Computed values

## low quartz (SiO₂), F–vacancy complex (F_O–V_O), M_tot = 1 μ_B at q = +2, M_tot = 0 μ_B at q = +1, metastable state at q = +1
HISS results
remark: one charge is never the lowest (negative U); the pair isn't bound at some charges; this method missed its lab check
(+/2+) level relative to the valence band maximum: 3.21 eV
(+/2+) level's depth below the conduction band minimum: 5.76 eV

## GaP (gallium phosphide), Os replacing Ga, total spin moment of 0 μB in the +1 charge state and 1 μB in the 0 charge state
DD-r2SCAN results
(0/+) level relative to the valence band maximum: 1.00 eV
(0/+) level's depth below the conduction band minimum: 1.36 eV

## rhombohedral LaAlO₃ [R3̄c, #167], C interstitial
G₀W₀@r2SCAN + r2SCAN relaxation energies results
remark: r2SCAN misplaces the host's 4f levels; a lower state may be missing; a charge may not be stable; the host's gap may be too narrow; not converged with the cell's size; not checked against measurements
(2+/3+) level relative to the valence band maximum: 2.61 eV

## ordered GeSe₀.₂₅S₀.₇₅ [P1̄, #2], Si replacing Se, chemically ordered alloy
G₀W₀@r2SCAN + r2SCAN+rVV10 relaxation energies results
remark: not converged with the cell's size; not checked against measurements
(2-/0) level relative to the valence band maximum: 0.74 eV

## Ir interstitial in a-Nb₂O₅, mean over the most stable site of each cell
r2SCAN+rVV10 on r2SCAN geometries results
remark: not checked against measurements; a learned potential made the glass
(+/3+) level relative to the valence band maximum: 2.00 eV

## Nb adsorbed on free-standing single-layer 2H-MoS₂
HSE results
remark: such values missed their lab check
(+/2+) level relative to the valence band maximum: 0.19 eV
(+/2+) level's depth below the conduction band minimum: 2.03 eV
vacuum-referenced (+2/+1) charge transition level: -6.18 eV

## As2Se3 [C2/m], interstitial Au
r2SCAN+rVV10 with HSE06 band edges results
remark: a lower state may be missing; spin-orbit coupling matters here, and is left out; less sure for a partly filled d or f shell; this method missed its lab check
(-/+) level relative to the valence band maximum: 0.61 eV
(-/+) level's depth below the conduction band minimum: 0.45 eV

## HfZrO4 [Pc], Sr on Hf's site, net spin 1 μB at charge +1 and 0 μB at charge 0
HISS results
remark: the same atoms are lower as another defect; the host itself traps this carrier about as well; this method missed its lab check
(0/+) level relative to the valence band maximum: 1.21 eV
(0/+) level's depth below the conduction band minimum: 5.29 eV

## diamond-cubic Ge [Fd-3m], As on Ge's site next to P on Ge's site, net spin 0 μB at charge +2 and 1 μB at charge +1
r²SCAN results
remark: the pair isn't bound at some charges; this method missed its lab check
(+/2+) level relative to the valence band maximum: 0.01 eV
(+/2+) level's depth below the conduction band minimum: 0.44 eV

## GaN (gallium nitride), Mg–vacancy complex (Mg_Ga–V_Ga), total spin moment of 1 μB in the +1 charge state and 0 μB in the 0 charge state
HSE results
(0/+) level relative to the valence band maximum: 1.07 eV
(0/+) level's depth below the conduction band minimum: 2.14 eV

## MgO (magnesium oxide), N–Ti complex (N_O–Ti_Mg), lowest-energy structure taken separately for each charge
r²SCAN results
remark: not checked against measurements
(0/+) level relative to the valence band maximum: 3.55 eV
pressure coefficient of the (+1/0) transition level relative to the valence band maximum: 7 meV/GPa
d(EC − ET)/dp, +1/0 level: 54 meV/GPa

## C [Fd3̄m, #227], Be–Si complex (Be_C–Si_C), lowest-energy structure taken separately for each charge
r²SCAN results
remark: the pair may not be bound
(2-/-) level relative to the valence band maximum: 3.93 eV
pressure coefficient of the (-1/-2) transition level relative to the valence band maximum: 8 meV/GPa
d(EC − ET)/dp, -1/-2 level: -3 meV/GPa

## normal spinel MgAl₂O₄, Sb replacing Al
r2SCAN with HSE06 band edges results
remark: a charge may not be stable; an unsure finite-size correction; the host's gap may be too narrow
(3-/2-) level relative to the valence band maximum: 6.91 eV
(3-/2-) level's depth below the conduction band minimum: 0.27 eV
(4-/3-) level relative to the valence band maximum: 7.03 eV
(4-/3-) level's depth below the conduction band minimum: 0.15 eV

## an extra Mg atom in amorphous SiOCN with 11% H, mean over cells' lowest sites
r2SCAN+rVV10 on r2SCAN geometries results
remark: not checked against measurements; the glass is a bond-switching model
(0/2+) level relative to the valence band maximum: 1.93 eV

## α-Al₂O₃, Hf–H complex (Hf_Al–Hᵢ), M_tot = 1 μ_B at q = -1, M_tot = 0 μ_B at q = -2, metastable state at q = -1
DD-r2SCAN results
(2-/-) level relative to the valence band maximum: 8.08 eV
(2-/-) level's depth below the conduction band minimum: 2.07 eV

## hexagonal La2O3 [P-3m1], Si on La's site next to Sr on La's site, in its lowest form at each charge
r²SCAN results
remark: its two charges lie on unlike sites or axes; not checked against measurements
(2-/0) level relative to the valence band maximum: 4.10 eV
pressure coefficient of the (0/-2) transition level relative to the valence band maximum: 31 meV/GPa
d(EC − ET)/dp, 0/-2 level: -29 meV/GPa